{"formula": "In₃PAs₂", "sg": "Immm", "xc": "MACE-MPA-0 (machine-learned potential)", "formation energy from the elements [eV atom⁻¹]": -0.03}
{"formula": "BeHg₂Zn₂Se₅", "sg": "R3m", "xc": "MS0", "remark": "doubtful: it includes the strain energy of another functional's geometry", "formation energy from the elements [eV atom⁻¹]": -0.47}
{"formula": "Zr₂FeIn", "sg": "P4/mmm", "xc": "DFT (PBEsol)", "formation energy from the elements [eV atom⁻¹]": -0.27}
{"formula": "La₃Ru₂Ga₃", "sg": "C2/m", "xc": "r2SCAN+D3(BJ)", "formation energy from the elements [eV atom⁻¹]": -0.56}
{"formula": "Ir3Ni2", "sg": "R-3m", "xc": "PET-OMat-S (machine-learned potential)", "formation energy from the elements [eV atom⁻¹]": 0.03}
{"formula": "ScRuIn₅", "sg": "P4/mmm", "xc": "HSE06 hybrid DFT", "formation energy from the elements [eV atom⁻¹]": -0.31}
{"formula": "Bi₄As₂S₃", "sg": "P3̄m1", "xc": "r2SCAN+D3(BJ)", "formation energy from the elements [eV atom⁻¹]": -0.25}
{"formula": "Rb2AgYF6", "sg": "Fm-3m", "xc": "DFT (PBEsol)", "formation energy from the elements [eV atom⁻¹]": -2.91}